Computed values

| crystal | symmetry | case | functional | remark | result | expt. |
|---|---|---|---|---|---|---|
| Ge1 Mo1 Si1 Ta1 Ti2 | No. 6 | - | GGA-PBEsol | - | cell volume per atom 15.2 Å^3/atom | - |
| Ca5 Ga4 Pb1 | No. 123 | - | HISS+SOC | - | density of states within about 0.2 eV of the Fermi energy 0.331 states/eV per atom | - |
| Ge2 V1 | No. 139 | - | r2SCAN+SOC | - | density of states within about 0.2 eV of the Fermi energy 0.408 states/eV per atom | - |
| ordered NaSe0.5S0.5 | No. 186 | ε_biax = -1.6% in the (10-10) plane | LDA | - | cell volume per atom 21.4 Å^3/atom | - |
| Fe1 Nb4 Ta3 | No. 123 | magnetic moments reversed on every other (110) plane | GGA-PBEsol | doubtful: differences from other cells or methods may come from unequal k-meshes, smearings or other settings | energy relative to the ferromagnetically initialized state 47.82 meV per Fe atom | - |
| Mo3 S7 Se1 V1 | No. 8 | -3% uniaxial deformation along [001] | HSE06+D3(BJ) | - | density of states within about 0.4 eV of the Fermi energy 0.196 states/eV per atom; strain energy per atom 11.69 meV per atom; uniaxial stress (+ tensile, − compressive) -7.518 GPa | - |
| GdLiS2 | R-3m | - | MACE-MPA-0 (machine-learned potential) | - | cell volume per atom 20.9 Å^3/atom | - |
| Co4 Nb5 W1 | No. 123 | - | PET-OMat-S (machine-learned potential) | doubtful: it relaxed to a cell whose proportions differ from the given one's by over 8% | lowest zone-centre optic mode frequency (negative when imaginary) 51.65 cm^-1 | - |
| Ba1 S3 V1 | No. 221 | pressurized to 4 GPa | GGA-PBEsol | - | lattice parameter a 4.607 Å; density ρ 4.831 g/cm³; mean nearest-neighbour (NN) spacing 2.494 Å; shortest V nearest-neighbour distance 2.303 Å; maximum distance from V to its first-shell neighbors 2.303 Å; volume change -4.082 % | Ba1 S3 V1 (hexagonal, P63/mmc) at ambient pressure: density = 4.28 g/cm³ (X-ray diffraction) |
| Cd3Sn2SSe4 | R3m | - | TASK | - | theoretical lowest direct bandgap 1.325 eV | - |
| Ir1 Pb1 Te4 | No. 10 | - | r2SCAN+rVV10 | - | ⟨d⟩ from the Pb site to its 6 NNs 3.087 Å | - |
| hcp Mg | P63/mmc | +3% biaxial strain in the (0001) plane, other dimensions held | EAM (force field) | - | lowest zone-centre optic mode frequency (negative when imaginary) 159.2 cm^-1 | - |